Calculated properties

When a Si dangling bond back-bonded to three O atoms near the interface of SiO2 on the polar (0001) and (000-1) faces of 4H-SiC (4.6 Å into the amorphous SiO2 from interface 1, the Si face, (0001), of 4H-SiC against SiO2, total charge 0, reaction: Si-H + HCl → Si-Cl + H2) is calculated with r²SCAN + transition-state theory with a kT/h prefactor (remark: one path at one site in one model; not checked against measurements), the lg(k_f/s⁻¹), ZPE-corrected, at 125 °C is -5.5 and the lg(k_f/s⁻¹), ZPE-corrected, at 400 °C is 2.3.